First-principles data

We ran DFT (LDA) on monoclinic Ni4Au5 (C2/m) (ferromagnetic configuration) (remark: doubtful: it includes the strain energy of another functional's geometry) and found that its ΔEf is 0.19 eV/atom.

We ran MS-PBEl on tetragonal Sn2Al4FeSc2 (I4/mmm) and found that its ΔEf is -0.44 eV/atom.

When trigonal PtSn2S6 (P-3m1) is calculated with vdW-DF3-opt1, the ΔEf is -0.52 eV/atom.

We ran r²SCAN+rVV10 on monoclinic ordered GeSe0.5Te0.5 (P21/m) and found that its ΔEf is -0.09 eV/atom.